We ran DFT-PBE on Se(S) (q = 0) (site 2 of 5) in Zn₆S₅Se (Cm) (24-site supercell, all Δμ = 0 relative to the elemental phases) and found that its defect formation energy is 0.27 eV.

We ran rev-vdW-DF2 on Mo4S3Te2Se3 (Pm) (remark: doubtful) and found that its conduction-band effective mass is 0.57 m₀.

We ran DFT (r2SCAN) on InGaAl₃Sb₅ (Cm) and found that its cell volume per atom is 30.5 Å3/atom.

When the (001) Ni₃Al₄ surface (C2/m) (slab thickness = 13.7 Å) is calculated with DFT-PBEsol, the work function φ is 4.47 eV.

When the (11-20) GaAl₂As₃ surface (P3m1) (slab thickness = 6.0 Å) is calculated with PET-OMAD-S+D3(BJ) (machine-learned potential), the surface formation energy is 1.04 J/m².

When the (11-20) SrCa₃O₄ surface (R-3m) (slab thickness = 8.6 Å) is calculated with DFT-PBEsol, the surface formation energy is 1.48 J/m².

We ran DFT-PBE on PbGeO₄ (Cmmm) and found that its lattice parameter a is 6.707 Å, its lattice parameter b is 6.851 Å and its unit-cell parameter c is 3.178 Å.

In experiments on Te (P3121), the work function is 4.72 eV. We ran HSE06+D3(BJ) on the (10-11) trigonal tellurium surface (P3₂21) (slab thickness = 11.6 Å) and found that its work function φ is 4.73 eV.